Calculated properties

1. wurtzite-type AlN with calcium substituted on 8.33% and zirconium on 8.33% of the cation sites, zero external stress, single Al$_{40}$Ca$_4$Zr$_4$N$_{48}$ SQS cell, concerted ferroelectric switching via layered hexagonal geometry: r2SCAN+rVV10 V$_{TS}$ per cation 21.30 Å^3, c/a ratio at the saddle point 1.274, calculated VBM–CBM gap (at the transition state) 2.1 eV
2. Gd-substituted wurtzite GaN (16.7% cation-site substitution), (0001) film, 0% biaxial strain, Ga$_{40}$Gd$_8$N$_{48}$ SQS cell, homogeneous polarization switching via the h-BN-like structure: r2SCAN+rVV10 (remark: 4f levels left out) V$_{TS}$ per cation 24.41 Å^3, c/a ratio at the saddle point 1.583, calculated VBM–CBM gap (at the transition state) 2.0 eV